Formula	Symmetry	Case	Theory	Surface energy per unit area [J/m²]
ThSbTe (001)	P4/nmm, no. 129	-	r²SCAN	0.35
Ba₂(CN₂)Cl₂ (11-1)	C2/m, no. 12	-	r²SCAN	0.30
CaZnSn₂As₄ (100)	I-4, no. 82	-	r2SCAN+rVV10	0.57
CaSc2O4	Cmce	(120) surface	r²SCAN	1.00
Lu₃NiRhIn₄ (21-31)	P-6, no. 174	NSP calculation	r2SCAN+rVV10	1.54
HfTaNi₆ (30-31)	P-6m2, no. 187	NSP calculation	r²SCAN	2.57
BiNiO(AsO₄)	P-1, no. 2	(100)-oriented surface	r²SCAN	0.53
Nb₂Cr₂C₃ (101)	C2/m, no. 12	NSP calculation	GGA-PBEsol	2.49